GGA-PBE predicts that FeHfTaO6 [P42nm, No. 102] has a total magnetic moment per atom of 0.00 Bohr magnetons per atom.
r²SCAN gives KLiTiS3 [C2/c, No. 15] a total magnetic moment per atom of 0.00 Bohr magnetons per atom.
r²SCAN gives Sc3Ni2Al3Ge [P-6] a calculated density of 4.59 g cm⁻³, an E_hull (compound itself excluded from the hull) of 3 meV atom⁻¹, a cohesive energy per atom of 4.75 eV atom⁻¹ and an electronic density of states at the Fermi level N(EF) of 0.42 per eV per atom.
r²SCAN gives Th3Co2Si7 [Cmmm, No. 65] a ΔEf of -0.62 eV atom⁻¹.
r²SCAN gives LiGaS2 [P212121] a total magnetic moment per atom of 0.00 Bohr magnetons per atom.
r2SCAN+rVV10 predicts that Ca2ThI6 [P3m1] (remark: the crystal is unstable) has an iodine loss energy referenced to the elemental solid of 1.70 eV per I atom.
GGA-PBE gives Ba2Bi2O5 [P21/m, No. 11] a calculated density of 6.37 g cm⁻³, an E_hull (compound itself excluded from the hull) of -56 meV atom⁻¹ and a cohesive energy per atom of 4.65 eV atom⁻¹.
r²SCAN predicts that Al2B3O6N [R3m, No. 160] has a calculated density of 3.22 g cm⁻³, an E_hull (compound itself excluded from the hull) of 175 meV atom⁻¹ and a cohesive energy per atom of 6.50 eV atom⁻¹.
r²SCAN predicts that SrMn4Bi3Te2 [P-6m2, No. 187] has a volume of 27.0 Å³ per atom.
GGA-PBE gives TaMoS [P4/nmm, No. 129] a total magnetic moment per atom of 0.00 Bohr magnetons per atom.
r²SCAN gives KAgCuO4 [C2/m, No. 12] an O p-orbital weight at the Fermi level EF of 79 %.
r2SCAN+U predicts that Cu2TiF6 [P-31m, No. 162] has a theoretical bandgap energy of 0.91 eV.
HSE06 under pressure (with r2SCAN+rVV10's cells and pressures) predicts that Li11P2S9Cl3 [P1, No. 1] has a HSE06 volume deformation potential of the minimum direct band gap of -0.46 eV.
GGA-PBEsol gives Li2(IO3)2(O2) [P1] a maximum on-site magnetic moment of 0.54 μB, a spontaneous magnetization of 0.00 T and an energy by which FM order is favored over the best competing order of -3 meV per magnetic atom.
HSE predicts that LiScTi2O6 [R3, No. 146] has a theoretical lowest direct bandgap of 5.28 eV.
GGA-PBE gives Na2FeTeO6 [P-1, No. 2] a total magnetic moment per atom of 0.00 Bohr magnetons per atom.